Calculations on an isolated neutral P–S atom pair (lowest electronic state found, relative to the separated-atom limit) with scalar-relativistic CCSD(T) (remark: not checked against measurements) yield an interatomic potential at 1.5 Å of 0.967 eV, an interatomic potential at 1.6 Å of -1.805 eV and an interatomic potential at 1.8 Å of -4.030 eV. With scalar-relativistic LDA, we obtain for an isolated pair of neutral As and Tl atoms (lowest electronic state found, relative to the separate atoms) (remark: not checked against measurements; lacks spin-orbit coupling, which matters here) an interatomic potential at 1.8 Å of 3.442 eV, an interatomic potential at 2 Å of -0.147 eV, an interatomic potential at 2.2 Å of -1.546 eV and an interatomic potential at 2.4 Å of -2.160 eV. With scalar-relativistic CCSD(T), we obtain for an isolated neutral V–Ni atom pair (lowest electronic state found, relative to the separated-atom limit) (remark: not checked against measurements) an interatomic potential at 1.2 Å of 19.78 eV, an interatomic potential at 1.3 Å of 10.64 eV, an interatomic potential at 1.4 Å of 5.491 eV and an interatomic potential at 1.5 Å of 2.695 eV. With scalar-relativistic LDA, we obtain for an isolated neutral Zn–W atom pair (lowest electronic state found, relative to the separated-atom limit) (remark: not checked against measurements; lacks spin-orbit coupling, which matters here) an interatomic potential at 1 Å of 158.3 eV, an interatomic potential at 1.1 Å of 98.72 eV, an interatomic potential at 1.2 Å of 62.19 eV, an interatomic potential at 1.3 Å of 39.69 eV, an interatomic potential at 1.4 Å of 25.67 eV and an interatomic potential at 1.5 Å of 16.57 eV. With scalar-relativistic LDA, we obtain for an isolated neutral Mn–I atom pair (lowest electronic state found, relative to the separated-atom limit) (remark: not checked against measurements) an interatomic potential at 0.7 Å of 641.6 eV, an interatomic potential at 0.8 Å of 397.6 eV, an interatomic potential at 0.9 Å of 254.9 eV, an interatomic potential at 1 Å of 164.6 eV, an interatomic potential at 1.1 Å of 104.7 eV and an interatomic potential at 1.2 Å of 68.24 eV. Calculations on an isolated neutral B–Ne atom pair (lowest electronic state found, relative to the separated-atom limit) with scalar-relativistic MP2 (remark: not checked against measurements) yield an interatomic potential at 1.3 Å of 3.522 eV, an interatomic potential at 1.4 Å of 2.679 eV, an interatomic potential at 1.5 Å of 2.070 eV, an interatomic potential at 1.6 Å of 1.604 eV, an interatomic potential at 1.8 Å of 0.939 eV and an interatomic potential at 2 Å of 0.522 eV. With scalar-relativistic PBE0, we obtain for an isolated neutral F–Mg atom pair (lowest electronic state found, relative to the separated-atom limit) (remark: not checked against measurements) an interatomic potential at 0.1 Å of 8214.3 eV, an interatomic potential at 0.15 Å of 4260.1 eV, an interatomic potential at 0.2 Å of 2577.1 eV, an interatomic potential at 0.25 Å of 1675.5 eV, an interatomic potential at 0.3 Å of 1122.8 eV and an interatomic potential at 0.35 Å of 769.5 eV. With scalar-relativistic Hartree-Fock, we obtain for an isolated Mn⁰–Mn⁰ atom pair (lowest electronic state found, relative to the separated-atom limit) (remark: not checked against measurements) an interatomic potential at 1.8 Å of 6.442 eV, an interatomic potential at 2 Å of 3.951 eV, an interatomic potential at 2.2 Å of 2.478 eV and an interatomic potential at 2.4 Å of 1.460 eV. With scalar-relativistic ωB97M-V, we obtain for an isolated neutral Li–Si atom pair (lowest electronic state found, relative to the separated-atom limit) (remark: not checked against measurements) an interatomic potential at 0.6 Å of 90.56 eV, an interatomic potential at 0.7 Å of 54.79 eV, an interatomic potential at 0.8 Å of 34.73 eV, an interatomic potential at 0.9 Å of 23.10 eV, an interatomic potential at 1 Å of 16.00 eV and an interatomic potential at 1.1 Å of 11.40 eV. Calculations on an isolated pair of neutral Sc and Y atoms (lowest electronic state found, relative to the separate atoms) with scalar-relativistic CCSD(T) (remark: not checked against measurements; less sure, as one determinant describes the pair poorly) yield an interatomic potential at 2.4 Å of -0.022 eV. Calculations on an isolated neutral Li–Cu atom pair (lowest electronic state found, relative to the separated-atom limit) with scalar-relativistic LDA (remark: not checked against measurements) yield an interatomic potential at 0.07 Å of 10675.1 eV, an interatomic potential at 0.1 Å of 6257.2 eV, an interatomic potential at 0.125 Å of 4372.9 eV, an interatomic potential at 0.15 Å of 3196.9 eV, an interatomic potential at 0.2 Å of 1839.6 eV and an interatomic potential at 0.25 Å of 1127.4 eV. With scalar-relativistic PBE0, we obtain for an isolated neutral Co–Lu atom pair (lowest electronic state found, relative to the separated-atom limit) (remark: not checked against measurements) an interatomic potential at 0.7 Å of 667.2 eV, an interatomic potential at 0.8 Å of 366.7 eV, an interatomic potential at 0.9 Å of 207.6 eV, an interatomic potential at 1 Å of 120.6 eV, an interatomic potential at 1.1 Å of 70.72 eV and an interatomic potential at 1.2 Å of 41.00 eV. With scalar-relativistic ωB97M-V, we obtain for an isolated neutral Te–Pb atom pair (lowest electronic state found, relative to the separated-atom limit) (remark: not checked against measurements) an interatomic potential at 0.4 Å of 9107.9 eV, an interatomic potential at 0.45 Å of 6405.1 eV, an interatomic potential at 0.5 Å of 4664.3 eV, an interatomic potential at 0.6 Å of 2632.9 eV, an interatomic potential at 0.7 Å of 1536.5 eV and an interatomic potential at 0.8 Å of 937.1 eV. Calculations on an isolated neutral P–Rb atom pair (lowest electronic state found, relative to the separated-atom limit) with scalar-relativistic PBE0 (remark: not checked against measurements) yield an interatomic potential at 0.2 Å of 10357.5 eV, an interatomic potential at 0.25 Å of 6379.1 eV, an interatomic potential at 0.3 Å of 4150.4 eV, an interatomic potential at 0.35 Å of 2848.2 eV, an interatomic potential at 0.4 Å of 2048.1 eV and an interatomic potential at 0.45 Å of 1518.7 eV. With scalar-relativistic Hartree-Fock, we obtain for an isolated neutral C–Ne atom pair (lowest electronic state found, relative to the separated-atom limit) (remark: not checked against measurements) an interatomic potential at 1.3 Å of 4.094 eV, an interatomic potential at 1.4 Å of 3.006 eV, an interatomic potential at 1.5 Å of 2.213 eV, an interatomic potential at 1.6 Å of 1.621 eV, an interatomic potential at 1.8 Å of 0.847 eV and an interatomic potential at 2 Å of 0.427 eV. Calculations on an isolated neutral He–Na atom pair (lowest electronic state found, relative to the separated-atom limit) with scalar-relativistic PBE0 (remark: not checked against measurements) yield an interatomic potential at 2 Å of 0.323 eV, an interatomic potential at 2.2 Å of 0.223 eV, an interatomic potential at 2.4 Å of 0.162 eV, an interatomic potential at 2.6 Å of 0.119 eV, an interatomic potential at 2.8 Å of 0.086 eV and an interatomic potential at 3 Å of 0.062 eV. With scalar-relativistic PBE0, we obtain for an isolated neutral Na–Rb atom pair (lowest electronic state found, relative to the separated-atom limit) (remark: not checked against measurements) an interatomic potential at 3 Å of -0.332 eV. Calculations on an isolated neutral N–Se atom pair (lowest electronic state found, relative to the separated-atom limit) with scalar-relativistic CCSD(T) (remark: not checked against measurements) yield an interatomic potential at 1 Å of 34.77 eV, an interatomic potential at 1.1 Å of 17.69 eV, an interatomic potential at 1.2 Å of 7.558 eV, an interatomic potential at 1.3 Å of 1.752 eV, an interatomic potential at 1.4 Å of -1.394 eV and an interatomic potential at 1.5 Å of -2.890 eV. With scalar-relativistic PBE0, we obtain for an isolated neutral Sb–Bi atom pair (lowest electronic state found, relative to the separated-atom limit) (remark: not checked against measurements) an interatomic potential at 0.9 Å of 591.7 eV, an interatomic potential at 1 Å of 375.5 eV and an interatomic potential at 1.1 Å of 240.2 eV. Calculations on an isolated neutral Mn–Rh atom pair (lowest electronic state found, relative to the separated-atom limit) with scalar-relativistic MP2 (remark: not checked against measurements) yield an interatomic potential at 0.7 Å of 539.5 eV, an interatomic potential at 0.8 Å of 303.5 eV, an interatomic potential at 0.9 Å of 177.0 eV, an interatomic potential at 1 Å of 105.1 eV, an interatomic potential at 1.1 Å of 61.34 eV and an interatomic potential at 1.2 Å of 34.62 eV. With scalar-relativistic CCSD(T), we obtain for an isolated neutral K–Lu atom pair (lowest electronic state found, relative to the separated-atom limit) (remark: not checked against measurements) an interatomic potential at 2.8 Å of 0.521 eV, an interatomic potential at 3 Å of 0.274 eV and an interatomic potential at 3.25 Å of -0.043 eV. With scalar-relativistic LDA, we obtain for an isolated neutral Al–Ag atom pair (lowest electronic state found, relative to the separated-atom limit) (remark: not checked against measurements) an interatomic potential at 0.2 Å of 10942.5 eV, an interatomic potential at 0.25 Å of 6712.3 eV, an interatomic potential at 0.3 Å of 4421.4 eV, an interatomic potential at 0.35 Å of 3081.9 eV, an interatomic potential at 0.4 Å of 2192.9 eV and an interatomic potential at 0.45 Å of 1572.8 eV. With scalar-relativistic PBE0, we obtain for an isolated neutral C–Ge atom pair (lowest electronic state found, relative to the separated-atom limit) (remark: not checked against measurements) an interatomic potential at 0.9 Å of 47.05 eV, an interatomic potential at 1 Å of 28.23 eV, an interatomic potential at 1.1 Å of 15.97 eV, an interatomic potential at 1.2 Å of 8.032 eV, an interatomic potential at 1.3 Å of 3.049 eV and an interatomic potential at 1.4 Å of 0.074 eV. Calculations on an isolated neutral F–Al atom pair (lowest electronic state found, relative to the separated-atom limit) with scalar-relativistic Hartree-Fock (remark: not checked against measurements) yield an interatomic potential at 0.35 Å of 818.3 eV, an interatomic potential at 0.4 Å of 575.9 eV, an interatomic potential at 0.45 Å of 417.0 eV, an interatomic potential at 0.5 Å of 310.6 eV, an interatomic potential at 0.6 Å of 187.2 eV and an interatomic potential at 0.7 Å of 124.3 eV.